Q: What does LAK on r2SCAN geometries give for an O atom (bonded to 3 In; 2.82 Å from the defect) at an O vacancy holding one H (charge -1; as H on metal; the missing O was bonded to 4 In; nearest metals In at 1.9 Å, In at 2.1 Å, In at 2.4 Å, In at 2.9 Å and Ga at 3.5 Å) in non-crystalline In–Ga–Zn oxide with [In]:[Ga]:[Zn] = 3:2:1 (remark: such values missed their lab check; a learned potential made the glass; it may ionize in a larger cell; metals trap two of the electrons, and in HSE06 such forms are almost never as stable as charge +1)?
A: The ¹⁷O QCC (C_Q) is 3.91 MHz.

Q: What does HSE06 on r2SCAN geometries give for an O atom (bonded to 3 Ga and 1 Zn; to 2 Ga and 1 Zn without the defect; 2.74 Å from the defect) at an O vacancy holding one H (charge +1; as H on metal; the missing O was bonded to 3 Ga; nearest metals Ga at 1.6 Å, Ga at 1.9 Å, Ga at 3.0 Å, Ga at 3.2 Å and Ga at 3.6 Å) in amorphous oxide of Ga and Zn in the atomic ratio 5:1 (remark: such values missed their lab check; a learned potential made the glass; includes a lasting rearrangement of the glass)?
A: The ¹⁷O QCC (C_Q) is 2.01 MHz.

Q: What does r²SCAN give for an O atom (bonded to 4 Zn; 3.93 Å from the defect) at interstitial H (charge -1; as a hydroxyl; nearest metals Zn at 2.4 Å, Zn at 2.6 Å, Zn at 2.7 Å, Zn at 2.9 Å and Zn at 3.0 Å) in amorphous oxide of In and Zn in the atomic ratio 1:5 (remark: such values missed their lab check; a learned potential made the glass; it may ionize in a larger cell; metals trap two of the electrons, and in HSE06 such forms are almost never as stable as charge +1)?
A: The ¹⁷O QCC (C_Q) is -1.88 MHz and the quadrupolar asymmetry is 0.41.

Task: estimate the LAK on r2SCAN geometries result for an O atom (bonded to 3 In at 2.08 to 2.14 Å) in amorphous oxide of In and Ga in the atomic ratio 2:1 (quenched, defect-free, sample ID 4) (remark: such values missed their lab check; a learned potential made the glass).
Answer: ¹⁷O QCC (C_Q) 2.07 MHz

Task: estimate the r²SCAN result for an O atom (neighbours Ga at 1.84 Å (which has 4 O), Zn at 1.84 Å (3 O), Ga at 1.87 Å (4 O); 3.2 Å from the defect) at an O vacancy (charge +2; the missing O was bonded to 2 Ga and 1 Zn; nearest metals Ga at 1.8 Å, Zn at 1.9 Å, Ga at 2.7 Å, In at 3.1 Å and Zn at 3.1 Å) in non-crystalline In–Ga–Zn oxide with [In]:[Ga]:[Zn] = 1:3:6 (remark: such values missed their lab check; a learned potential made the glass).
Answer: ¹⁷O QCC (C_Q) 5.61 MHz and quadrupolar asymmetry 0.55

Q: What does r²SCAN give for an O atom (bonded to 1 In, 1 Ga and 1 Zn; to 1 In, 1 Ga and 2 Zn without the defect; 2.46 Å from the defect) at an O vacancy holding two H (charge 0; as two H on metals; the missing O was bonded to 2 In and 1 Zn; nearest metals Zn at 2.0 Å, In at 2.1 Å, Zn at 2.9 Å, In at 3.1 Å and Zn at 3.4 Å) in non-crystalline In–Ga–Zn oxide with [In]:[Ga]:[Zn] = 2:1:2 (remark: such values missed their lab check; a learned potential made the glass; includes a lasting rearrangement of the glass)?
A: The ¹⁷O QCC (C_Q) is 5.74 MHz and the quadrupolar asymmetry is 0.19.

Q: What does r²SCAN give for an O atom (bonded to 3 In and 1 Zn; 3.92 Å from the defect) at interstitial H (charge -1; as H on metal; nearest metals In at 1.8 Å, In at 1.9 Å, Zn at 2.6 Å, In at 3.2 Å and Zn at 3.5 Å) in amorphous In-Zn oxide (In:Zn = 2:1) (remark: such values missed their lab check; a learned potential made the glass; usually not the lowest form at this charge)?
A: The ¹⁷O QCC (C_Q) is -2.54 MHz and the quadrupolar asymmetry is 0.25.

Task: estimate the HSE06 on r2SCAN geometries result for an O atom (bonded to 3 In and 1 Ga; 3.17 Å from the defect) at an O vacancy holding two H (charge +2; as one H on metal and a hydroxyl; the missing O was bonded to 2 In and 2 Zn; nearest metals In at 1.9 Å, Zn at 2.1 Å, Zn at 2.2 Å, In at 2.6 Å and Zn at 3.7 Å) in non-crystalline In–Ga–Zn oxide with [In]:[Ga]:[Zn] = 5:1:3 (remark: such values missed their lab check; a learned potential made the glass).
Answer: ¹⁷O QCC (C_Q) -1.39 MHz

Q: What does r²SCAN give for an O atom (bonded to 1 In, 2 Ga and 1 Zn; 3.12 Å from the defect) at interstitial H (charge -1; as H on metal; nearest metals In at 1.8 Å, Ga at 2.2 Å, Ga at 2.5 Å, Ga at 2.7 Å and In at 2.8 Å) in amorphous In-Ga-Zn oxide (In:Ga:Zn = 1:4:1) (remark: such values missed their lab check; a learned potential made the glass; usually not the lowest form at this charge; includes a lasting rearrangement of the glass)?
A: The ¹⁷O QCC (C_Q) is 2.87 MHz and the quadrupolar asymmetry is 0.64.

Q: What does r2SCAN with semicore states give for an O atom (bonded to 3 Ga at 1.85 to 1.87 Å) in amorphous Ga-Zn oxide (Ga:Zn = 1:1) (defect-free, quenched sample 5) (remark: such values missed their lab check; a learned potential made the glass)?
A: The ¹⁷O QCC (C_Q) is 5.42 MHz.

Q: What does r²SCAN give for an O atom (of a hydroxyl; neighbours Ga at 1.96 Å (which has 5 O), In at 2.18 Å (6 O), In at 2.60 Å (4 O); H at 0.979 Å; 0.98 Å from the defect) at interstitial H (charge -1; as a hydroxyl; nearest metals Ga at 2.5 Å, In at 2.7 Å, Ga at 3.1 Å, In at 3.2 Å and Ga at 3.2 Å) in amorphous oxide of In and Ga in the atomic ratio 1:2 (remark: such values missed their lab check; a learned potential made the glass; the structure isn't a minimum in HSE06; metals trap two of the electrons, and in HSE06 such forms are almost never as stable as charge +1; includes a lasting rearrangement of the glass)?
A: The ¹⁷O QCC (C_Q) is -6.03 MHz and the quadrupolar asymmetry is 0.85.

Task: estimate the LAK on r2SCAN geometries result for an O atom (bonded to 2 Ga and 1 Zn; 2.90 Å from the defect) at an O vacancy (charge +2; the missing O was bonded to 1 Ga and 2 Zn; nearest metals Zn at 2.2 Å, Ga at 2.7 Å, Zn at 2.8 Å, Zn at 3.0 Å and Ga at 3.5 Å) in a-InGaZnO4 (cooling rate 3 K/ps) (remark: such values missed their lab check; a learned potential made the glass; includes a lasting rearrangement of the glass).
Answer: ¹⁷O QCC (C_Q) 4.43 MHz

Task: estimate the r2SCAN with semicore states result for an O atom (bonded to 3 In and 1 Ga at 1.90 to 2.29 Å) in non-crystalline In–Ga–Zn oxide with [In]:[Ga]:[Zn] = 5:1:6 (quenched, defect-free, sample ID 6) (remark: such values missed their lab check; a learned potential made the glass).
Answer: ¹⁷O QCC (C_Q) -2.07 MHz

Task: estimate the LAK on r2SCAN geometries result for an O atom (bonded to 1 In and 3 Zn; 3.37 Å from the defect) at an O vacancy holding two H (charge 0; as two H on metals; the missing O was bonded to 2 In and 1 Zn; nearest metals Zn at 1.8 Å, In at 1.9 Å, In at 2.4 Å, In at 3.1 Å and Zn at 3.6 Å) in amorphous oxide of In and Zn in the atomic ratio 1:2 (remark: such values missed their lab check; a learned potential made the glass).
Answer: ¹⁷O QCC (C_Q) 2.12 MHz

Task: estimate the r²SCAN result for an O atom (bonded to 2 In and 2 Zn; 2.75 Å from the defect) at an O vacancy with one H 3.4 Å away (charge -1; as H on metal; the missing O was bonded to 3 In and 1 Zn; the metals nearest to the vacant site are In at 1.7 Å, Zn at 2.0 Å, Zn at 2.2 Å, Zn at 2.7 Å and Zn at 3.0 Å) in amorphous oxide of In and Zn in the atomic ratio 1:3 (remark: such values missed their lab check; a learned potential made the glass; it may ionize in a larger cell; metals trap two of the electrons, and in HSE06 such forms are almost never as stable as charge +1; the sign means little, as η is near 1).
Answer: ¹⁷O QCC (C_Q) -1.80 MHz and quadrupolar asymmetry 0.98

Task: estimate the LAK on r2SCAN geometries result for an O atom (bonded to 4 In; 3.52 Å from the defect) at an O vacancy with one H 4.0 Å away (charge -1; as H on metal; the missing O was bonded to 4 In; the metals nearest to the vacant site are In at 1.7 Å, In at 1.9 Å, In at 2.0 Å, Zn at 3.7 Å and Ga at 3.8 Å) in non-crystalline In–Ga–Zn oxide with [In]:[Ga]:[Zn] = 4:1:1 (remark: such values missed their lab check; a learned potential made the glass; metals trap two of the electrons, and in HSE06 such forms are almost never as stable as charge +1).
Answer: ¹⁷O QCC (C_Q) 2.33 MHz

Task: estimate the r2SCAN with semicore states result for an O atom (bonded to 1 In and 2 Ga at 1.83 to 2.16 Å) in amorphous In-Ga oxide (In:Ga = 1:5) (defect-free, quenched sample 8) (remark: such values missed their lab check; a learned potential made the glass).
Answer: ¹⁷O QCC (C_Q) 5.85 MHz

Q: What does LAK on r2SCAN geometries give for an O atom (bonded to 3 In; 3.58 Å from the defect) at an O vacancy holding two H (charge +2; as one H on metal and a hydroxyl; the missing O was bonded to 3 In and 1 Zn; nearest metals In at 2.1 Å, In at 2.2 Å, Zn at 2.7 Å, In at 2.7 Å and Zn at 2.9 Å) in non-crystalline In–Ga–Zn oxide with [In]:[Ga]:[Zn] = 3:1:1 (remark: such values missed their lab check; a learned potential made the glass)?
A: The ¹⁷O QCC (C_Q) is 2.14 MHz.

Q: What does LAK on r2SCAN geometries give for an O atom (bonded to 2 In and 2 Zn; 3.72 Å from the defect) at interstitial H (charge -1; as H on metal; nearest metals In at 1.8 Å, Ga at 1.9 Å, Zn at 2.5 Å, Zn at 3.2 Å and In at 3.3 Å) in non-crystalline In–Ga–Zn oxide with [In]:[Ga]:[Zn] = 2:1:3 (remark: such values missed their lab check; a learned potential made the glass; usually not the lowest form at this charge; includes a lasting rearrangement of the glass)?
A: The ¹⁷O QCC (C_Q) is -2.56 MHz.

Task: estimate the LAK on r2SCAN geometries result for an O atom (bonded to 2 In and 1 Ga at 1.87 to 2.10 Å) in non-crystalline In–Ga–Zn oxide with [In]:[Ga]:[Zn] = 1:2:1 (quenched, defect-free, sample ID 5) (remark: such values missed their lab check; a learned potential made the glass).
Answer: ¹⁷O QCC (C_Q) 5.14 MHz

Q: What does HSE06 on r2SCAN geometries give for an O atom (bonded to 4 Zn; 2.77 Å from the defect) at an O vacancy holding two H (charge 0; as two H on metals; the missing O was bonded to 4 Zn; nearest metals Zn at 1.6 Å, Zn at 1.8 Å, Zn at 2.3 Å, Zn at 2.6 Å and Zn at 3.4 Å) in amorphous oxide of Ga and Zn in the atomic ratio 1:2 (remark: such values missed their lab check; a learned potential made the glass)?
A: The ¹⁷O QCC (C_Q) is -2.92 MHz.

Task: estimate the LAK on r2SCAN geometries result for an O atom (bonded to 4 In at 2.15 to 2.23 Å) in amorphous In2O3 (a-In2O3) (quenched, defect-free, sample ID 6) (remark: such values missed their lab check; a learned potential made the glass).
Answer: ¹⁷O QCC (C_Q) 1.18 MHz

Q: What does HSE06 on r2SCAN geometries give for an O atom (bonded to 2 In and 1 Ga; to 3 In without the defect; 2.18 Å from the defect) at an O vacancy (charge +2; the missing O was bonded to 1 In, 1 Ga and 1 Zn; nearest metals Zn at 1.7 Å, Ga at 1.9 Å, In at 2.3 Å, Ga at 3.5 Å and Ga at 3.8 Å) in non-crystalline In–Ga–Zn oxide with [In]:[Ga]:[Zn] = 2:3:1 (remark: such values missed their lab check; a learned potential made the glass)?
A: The ¹⁷O QCC (C_Q) is 4.04 MHz.

Q: What does LAK on r2SCAN geometries give for an O atom (bonded to 4 Zn; 3.32 Å from the defect) at an O vacancy holding one H (charge -1; as H on metal; the missing O was bonded to 5 Zn; nearest metals Zn at 2.0 Å, Zn at 2.0 Å, Zn at 2.2 Å, Zn at 2.4 Å and Zn at 2.5 Å) in amorphous oxide of Ga and Zn in the atomic ratio 1:5 (remark: such values missed their lab check; a learned potential made the glass; it may ionize in a larger cell; metals trap two of the electrons, and in HSE06 such forms are almost never as stable as charge +1)?
A: The ¹⁷O QCC (C_Q) is 3.22 MHz.

Task: estimate the LAK on r2SCAN geometries result for an O atom (bonded to 3 In and 1 Zn at 1.91 to 2.50 Å) in non-crystalline In–Ga–Zn oxide with [In]:[Ga]:[Zn] = 10:1:1 (quenched, defect-free, sample ID 7) (remark: such values missed their lab check; a learned potential made the glass).
Answer: ¹⁷O QCC (C_Q) 1.94 MHz

Q: What does HSE06 on r2SCAN geometries give for an O atom (bonded to 1 Ga and 3 Zn; 3.07 Å from the defect) at interstitial H (charge -1; as H on metal; nearest metals Zn at 1.7 Å, In at 2.0 Å, In at 2.8 Å, Zn at 3.1 Å and Ga at 3.4 Å) in amorphous In-Ga-Zn oxide (In:Ga:Zn = 1:1:2) (remark: such values missed their lab check; a learned potential made the glass; usually not the lowest form at this charge)?
A: The ¹⁷O QCC (C_Q) is 4.77 MHz.

Task: estimate the LAK on r2SCAN geometries result for an O atom (bonded to 2 In and 2 Zn; 3.85 Å from the defect) at interstitial H (charge +1; as a hydroxyl; nearest metals Zn at 2.5 Å, In at 2.6 Å, In at 2.6 Å, In at 2.7 Å and In at 3.1 Å) in amorphous oxide of In and Zn in the atomic ratio 1:1 (remark: such values missed their lab check; a learned potential made the glass; includes a lasting rearrangement of the glass).
Answer: ¹⁷O QCC (C_Q) 2.10 MHz

Task: estimate the r²SCAN result for an O atom (bonded to 2 In and 1 Ga; 2.64 Å from the defect) at an O vacancy holding two H (charge +2; as one H on metal and a hydroxyl; the missing O was bonded to 3 In and 1 Ga; nearest metals Ga at 2.0 Å, In at 2.1 Å, In at 2.2 Å, In at 2.4 Å and In at 3.6 Å) in amorphous oxide of In and Ga in the atomic ratio 3:1 (remark: such values missed their lab check; a learned potential made the glass).
Answer: ¹⁷O QCC (C_Q) 5.24 MHz and quadrupolar asymmetry 0.83

Q: What does LAK on r2SCAN geometries give for an O atom (bonded to 2 In and 1 Ga at 1.85 to 2.16 Å) in non-crystalline In–Ga–Zn oxide with [In]:[Ga]:[Zn] = 1:3:2 (quenched, defect-free, sample ID 8) (remark: such values missed their lab check; a learned potential made the glass)?
A: The ¹⁷O QCC (C_Q) is 4.53 MHz.

Q: What does LAK on r2SCAN geometries give for an O atom (bonded to 2 Ga and 1 Zn; 2.59 Å from the defect) at interstitial H (charge -1; as H on metal; nearest metals Ga at 1.6 Å, Ga at 2.5 Å, Ga at 2.9 Å, Ga at 3.0 Å and Ga at 3.2 Å) in amorphous oxide of Ga and Zn in the atomic ratio 2:1 (remark: such values missed their lab check; a learned potential made the glass; usually not the lowest form at this charge)?
A: The ¹⁷O QCC (C_Q) is 4.63 MHz.